DFT results

| Formula | System | Theory | Remark | Result |
|---|---|---|---|---|
| surface-bound AlCl on the (111) facet of platinum | 1.29 nm² cell | optB88-vdW//rev-vdW-DF2 | not checked against measurements | ΔE<sub>ads</sub> per adsorbate (mean, 0.8 nm^-2, negative = exothermic) -3.85 eV; ΔE<sub>ads</sub> per adsorbate (mean, 3.1 nm^-2, negative = exothermic) -3.84 eV; ΔE<sub>ads</sub> per adsorbate (mean, 4.7 nm^-2, negative = exothermic) -3.83 eV; ΔE<sub>ads</sub> per adsorbate (mean, 6.2 nm^-2, negative = exothermic) -3.78 eV; ΔE<sub>ads</sub> per adsorbate (mean, 7.8 nm^-2, negative = exothermic) -3.72 eV; ΔE<sub>ads</sub> per adsorbate (mean, 10.9 nm^-2, negative = exothermic) -3.20 eV |
| CO on HfN(100) with mixed Hf/N termination | 1.03 nm² cell | RPBE//rev-vdW-DF2 | not checked against measurements | ΔE<sub>ads</sub> per adsorbate (mean, 11.7 nm^-2, negative = exothermic) -0.44 eV; ΔE<sub>ads</sub> per adsorbate (mean, 13.6 nm^-2, negative = exothermic) -0.23 eV; ΔE<sub>ads</sub> per adsorbate (mean, 14.6 nm^-2, negative = exothermic) -0.14 eV |
| an adlayer of PhEt on Ru(10-15) | 1.69 nm² cell, PhEt: ethylbenzene | optB88-vdW//rev-vdW-DF2 | not checked against measurements; at best metastable in rev-vdW-DF2; a forced packing, past saturation | ΔE<sub>ads</sub> per adsorbate (mean, 3.0 nm^-2, negative = exothermic) -1.49 eV |
| an adlayer of C6H6 on Si-terminated C54-TiSi2(111) | 1.36 nm² cell | optB88-vdW//rev-vdW-DF2 | not checked against measurements | ΔE<sub>ads</sub> per adsorbate (mean, 0.7 nm^-2, negative = exothermic) -0.57 eV; ΔE<sub>ads</sub> per adsorbate (mean, 1.5 nm^-2, negative = exothermic) -0.60 eV; ΔE<sub>ads</sub> per adsorbate (mean, 2.2 nm^-2, negative = exothermic) -0.62 eV; ΔE<sub>ads</sub> per adsorbate (mean, 2.9 nm^-2, negative = exothermic) -0.67 eV |
| an adlayer of AlCl on Al/Ni-terminated NiAl(110) | 0.94 nm² cell | r2SCAN+rVV10//rev-vdW-DF2 | not checked against measurements; lies above a mixture of thinner and denser layers in rev-vdW-DF2 | ΔE<sub>ads</sub> per adsorbate (mean, 3.2 nm^-2, negative = exothermic) -2.92 eV; ΔE<sub>ads</sub> per adsorbate (mean, 4.3 nm^-2, negative = exothermic) -2.94 eV; ΔE<sub>ads</sub> per adsorbate (mean, 5.3 nm^-2, negative = exothermic) -2.96 eV |
| surface-bound CH<sub>3</sub> on the (110) facet of molybdenum | 1.12 nm² cell | optB88-vdW//rev-vdW-DF2 | a forced packing, past saturation | ΔE<sub>ads</sub> per adsorbate (mean, 11.6 nm^-2, negative = exothermic) -1.69 eV |
| adlayer of dmbd on Al-terminated RuAl(100) | 1.61 nm² cell, dmbd: 2,3-dimethylbutadiene | optB88-vdW//rev-vdW-DF2 | not checked against measurements; a forced packing, past saturation | ΔE<sub>ads</sub> per adsorbate (mean, 3.7 nm^-2, negative = exothermic) -1.04 eV; ΔE<sub>ads</sub> per adsorbate (mean, 4.3 nm^-2, negative = exothermic) -0.64 eV |
| adsorbate layer of PF<sub>3</sub> on CoSi<sub>2</sub>(111) with Si termination | 1.12 nm² cell | RPBE//rev-vdW-DF2 | not checked against measurements | ΔE<sub>ads</sub> per adsorbate (mean, 0.9 nm^-2, negative = exothermic) -0.65 eV; ΔE<sub>ads</sub> per adsorbate (mean, 1.8 nm^-2, negative = exothermic) -0.62 eV; ΔE<sub>ads</sub> per adsorbate (mean, 2.7 nm^-2, negative = exothermic) -0.57 eV; ΔE<sub>ads</sub> per adsorbate (mean, 3.6 nm^-2, negative = exothermic) -0.30 eV; ΔE<sub>ads</sub> per adsorbate (mean, 4.5 nm^-2, negative = exothermic) -0.07 eV |
| NH<sub>3</sub> on RhAl(110) with mixed Al/Rh termination | 1.01 nm² cell | optB88-vdW//rev-vdW-DF2 | not checked against measurements; at best metastable in rev-vdW-DF2 | ΔE<sub>ads</sub> per adsorbate (mean, 5.9 nm^-2, negative = exothermic) -0.52 eV |
| surface-bound CO on the (111) facet of rhodium | 1.01 nm² cell | optB88-vdW//rev-vdW-DF2 | - | ΔE<sub>ads</sub> per adsorbate (mean, 12.9 nm^-2, negative = exothermic) -1.70 eV; ΔE<sub>ads</sub> per adsorbate (mean, 15.9 nm^-2, negative = exothermic) -1.32 eV |
| an adlayer of C6H6 on Si-terminated hexagonal MoSi2(10-11) | 1.78 nm² cell | r2SCAN+rVV10//rev-vdW-DF2 | not checked against measurements | ΔE<sub>ads</sub> per adsorbate (mean, 3.9 nm^-2, negative = exothermic) -0.49 eV |
| an adlayer of NH3 on Mo/N-terminated β-Mo2N(001) | 1.08 nm² cell | optB88-vdW//rev-vdW-DF2 | not checked against measurements; at best metastable in rev-vdW-DF2 | ΔE<sub>ads</sub> per adsorbate (mean, 9.3 nm^-2, negative = exothermic) -0.78 eV |
| surface-bound NO on the (111) facet of iridium | 1.03 nm² cell | optB88-vdW//rev-vdW-DF2 | - | ΔE<sub>ads</sub> per adsorbate (mean, 15.5 nm^-2, negative = exothermic) -1.59 eV |
| an adlayer of PF3 on Co(0001) | 0.85 nm² cell | r2SCAN+rVV10//rev-vdW-DF2 | not checked against measurements; at best metastable in rev-vdW-DF2; a forced packing, past saturation; its magnetic state may differ from rev-vdW-DF2's | ΔE<sub>ads</sub> per adsorbate (mean, 7.1 nm^-2, negative = exothermic) -0.85 eV |
| an adlayer of NH3 on Al/Ir-terminated IrAl(110) | 1.02 nm² cell | r2SCAN+rVV10//rev-vdW-DF2 | not checked against measurements; lies above a mixture of thinner and denser layers in rev-vdW-DF2 | ΔE<sub>ads</sub> per adsorbate (mean, 6.8 nm^-2, negative = exothermic) -0.48 eV |
| CH<sub>3</sub> on Ti<sub>5</sub>Si<sub>3</sub>(0001) with mixed Si/Ti termination | 1.44 nm² cell | optB88-vdW//rev-vdW-DF2 | not checked against measurements; its magnetic state may differ from rev-vdW-DF2's | ΔE<sub>ads</sub> per adsorbate (mean, 4.2 nm^-2, negative = exothermic) -2.43 eV; ΔE<sub>ads</sub> per adsorbate (mean, 9.7 nm^-2, negative = exothermic) -1.82 eV |
| adlayer of cod on Si-terminated IrSi(011) (axes b < a < c) | 1.57 nm² cell, cod: 1,5-cyclooctadiene | optB88-vdW//rev-vdW-DF2 | not checked against measurements; at best metastable in rev-vdW-DF2; a forced packing, past saturation | ΔE<sub>ads</sub> per adsorbate (mean, 5.1 nm^-2, negative = exothermic) 1.61 eV |
| surface-bound CO on the (111) facet of nickel | 0.85 nm² cell | r2SCAN+rVV10//rev-vdW-DF2 | not checked against measurements; lies above a mixture of thinner and denser layers in rev-vdW-DF2 | ΔE<sub>ads</sub> per adsorbate (mean, 10.6 nm^-2, negative = exothermic) -1.95 eV |
| an adlayer of C6H6 on Ru/Si-terminated CsCl-type RuSi(110) | 0.97 nm² cell | RPBE//rev-vdW-DF2 | not checked against measurements; at best metastable in rev-vdW-DF2; a forced packing, past saturation | ΔE<sub>ads</sub> per adsorbate (mean, 3.1 nm^-2, negative = exothermic) 1.64 eV; ΔE<sub>ads</sub> per adsorbate (mean, 4.1 nm^-2, negative = exothermic) 2.65 eV |
| adlayer of tmeda on Ni/Si-terminated NiSi(010) (axes b < a < c) | 1.16 nm² cell, tmeda: tetramethylethylenediamine | RPBE//rev-vdW-DF2 | not checked against measurements; a wider cell binds a lone adsorbate more strongly | ΔE<sub>ads</sub> per adsorbate (mean, 0.9 nm^-2, negative = exothermic) 0.38 eV |
| adsorbate layer of CO on Al<sub>3</sub>Ti(110) with Al termination | 1.4 nm² cell | RPBE//rev-vdW-DF2 | not checked against measurements; the surface itself rearranges | ΔE<sub>ads</sub> per adsorbate (mean, 6.4 nm^-2, negative = exothermic) -0.49 eV; ΔE<sub>ads</sub> per adsorbate (mean, 8.6 nm^-2, negative = exothermic) -0.40 eV |
| adsorbate layer of NO on Mo<sub>3</sub>Si(110) with Si termination | 1.35 nm² cell | r2SCAN+rVV10//rev-vdW-DF2 | not checked against measurements; the surface itself rearranges; may be too high, as it was run without spin | ΔE<sub>ads</sub> per adsorbate (mean, 11.8 nm^-2, negative = exothermic) -1.90 eV; ΔE<sub>ads</sub> per adsorbate (mean, 13.3 nm^-2, negative = exothermic) -1.71 eV; ΔE<sub>ads</sub> per adsorbate (mean, 14.0 nm^-2, negative = exothermic) -1.64 eV |
| W(110) with an adlayer of Zn atoms | 1.14 nm² cell | r2SCAN+rVV10//rev-vdW-DF2 | not checked against measurements; lies above a mixture of thinner and denser layers in rev-vdW-DF2 | ΔE<sub>ads</sub> per adsorbate (mean, 2.6 nm^-2, negative = exothermic) -2.14 eV; ΔE<sub>ads</sub> per adsorbate (mean, 5.3 nm^-2, negative = exothermic) -2.27 eV; ΔE<sub>ads</sub> per adsorbate (mean, 7.9 nm^-2, negative = exothermic) -2.34 eV; ΔE<sub>ads</sub> per adsorbate (mean, 10.5 nm^-2, negative = exothermic) -2.42 eV; ΔE<sub>ads</sub> per adsorbate (mean, 16.7 nm^-2, negative = exothermic) -2.29 eV |
| adlayer of cod on Al-terminated θ-CuAl2(001) | 1.83 nm² cell, cod: 1,5-cyclooctadiene | rev-vdW-DF2 | not checked against measurements; the surface itself rearranges; a forced packing, past saturation | ΔE<sub>ads</sub> per adsorbate (mean, 3.8 nm^-2, negative = exothermic) -0.67 eV |